First-principles data

| Compound | Space group | Case | Functional | Remark | Result |
|---|---|---|---|---|---|
| amorphous Ga2O3 | - | Ga atom (bonded to 4 O; 3.37 Å from the defect) at an O vacancy (charge 0; the missing O was bonded to 3 Ga; nearest metals Ga at 1.4 Å, Ga at 1.7 Å, Ga at 2.5 Å, Ga at 3.3 Å and Ga at 3.4 Å) | HSE06 on r²SCAN geometries | such values missed their lab check; a learned potential made the glass | gallium-71 quadrupolar coupling C_Q 21.2 MHz |
| monoclinic ZrO2 | P21/c | Nb on Zr's site next to Si on Zr's site, charge -1, spin 1, about C1 symmetry, nucleus: O with 3 Zr at 2.14 to 2.22 Å and 1 Nb at 2.21 Å, 2.21 Å from the atom with the most spin | PBEsol on HSE06 geometries | - | ¹⁷O Fermi contact term 1.21 MHz; ¹⁷O anisotropic HFCC A_aniso (A∥ = A_iso + 2A_aniso) -2.55 MHz; C_Q(¹⁷O) -1.40 MHz; net spin within the atom's Voronoi cell 0.056 electrons |
| Si4O5N2-covered Si(001) | - | O atom (bonded to 2 Si at 1.61 to 1.63 Å with an angle of 158°; 2.5 Å from the defect's centre; 0.6 Å into the amorphous Si4O5N2 from the interface) at a regular Si-Si bond with added F (charge +1; 0.9 Å into the Si from the interface) in a stack | PBEsol ΔSCF on HSE06 geometries | atoms' shifts narrowly missed their lab check; one small model of the interface | O 1s chemical shift relative to the same atom in the absence of the defect 0.63 eV; initial-state contribution to the O 1s core-level shift relative to the same atom without the defect 0.55 eV; O 1s chemical shift due to final-state effects, relative to the same atom in the defect-free system 0.08 eV |
| clean p(2×2)-reconstructed Si0.5Ge0.5(100) surface with asymmetric dimers | - | C atom (bonded to 3 H and Si; one of 6 alike) of intact adsorbed SiMe3(NHSiMe3), coverage 0.82 per nm² | PBEsol ΔSCF on r²SCAN+rVV10 geometries | its lab check passed, but had no case like this; one random arrangement of the alloy | E_B(C 1s) (adsorbate-free surface E_vac = 0, calibrated to one experimental line) 289.69 eV |
| layered hexagonal (held flat) GaN with Zn on 16.7% of the cation sites and Hf on 16.7% of the cation sites | - | clamped to the wurtzite phase's (0001) plane at 0% biaxial strain, one quasi-random Ga32Zn8Hf8N48 cell | r²SCAN+rVV10 | - | cell volume normalized per cation site 22.96 Å³; c/a ratio 1.532; average biaxial film stress σ_f (compressive negative) -16.9 GPa |
| the reaction SiH2F2* → SiHF2* + H* on Si-terminated ZrSi2(021) (axes c < a < b) | - | - | optB88-vdW//rev-vdW-DF2 | not checked against measurements | ΔE_r (each adsorbed species calculated separately) -1.05 eV |
| O vacancy with 2 H atoms added near the interface between SiO2 and the polar faces of GaN | - | 0.7 Å into the amorphous SiO2 from interface 1, the Ga face, (0001), of GaN against SiO2 | r2SCAN | one site in one model; the same calculation in HSE06 missed its lab check | +2/0 CTL relative to the GaN VBM 1.22 eV |
| wurtzite ZnO | - | defect pair of Ag at the Zn position and Na at the Zn position, in its lowest form at each charge | HSE06 | it may have changed its form; not checked against measurements | (0/-1) charge transition level above the VBM at +2% biaxial strain in the (001) plane 0.686 eV |
| one adsorbed silver atom at a step with a triangular microfacet (B type) on the (111) surface of palladium | - | - | PBEsol | the program warned about an electronic state | energy change on moving from the terrace to the foot of the step -0.602 eV |
| shorted PbTiO3-based FeCAP (P4mm phase, (001) orientation) with Ir(001) electrodes | - | 16 cation planes thick, ending in TiO2 below and PbO above, fcc Ir strained to fit the film, abrupt single-domain model, polarized toward the top interface | PBEsol on r²SCAN+rVV10 geometries | not checked against measurements | out-of-plane E-field in the film (negative if depolarizing) 0.9 MV/cm |
| clean TiN(100) | - | N atom (in C2H6N; bonded to 2 C, and to Ti of the surface) of the adsorbed product of the step HfCp(NMe2)3 → Hf(C5H5)(NMe2)2* + NMe2*, coverage 0.86 per nm² | r²SCAN ΔSCF on r²SCAN+rVV10 geometries | not checked against measurements; the program warned about the relaxation's electronic state; the product may have lower forms; the hole is probably overscreened in this small cell | core-level N 1s binding-energy shift (relative to N bonded to 2 C and Hf in gaseous HfCp(NMe2)3, a mean over 3 such atoms, after adding the adsorbate-free surface's work function) -2.17 eV; final-state (screening) part of the N 1s shift (relative to N bonded to 2 C and Hf in gaseous HfCp(NMe2)3, a mean over 3 such atoms, after adding the adsorbate-free surface's work function) -1.97 eV |
| reaction Rh(MeCp)(chd)* → Rh(chd)* + (MeCp)* on Rh(111) precovered with 7.6 CO per nm² | - | 1.57 nm² cell, chd: 1,3-cyclohexadiene | optB88-vdW//rev-vdW-DF2 | the same calculation in rev-vdW-DF2 missed its lab check on clean surfaces' barriers; the saddle is mainly another motion than the bond's breaking | energy barrier for the surface reaction from the adsorbed initial state 0.37 eV |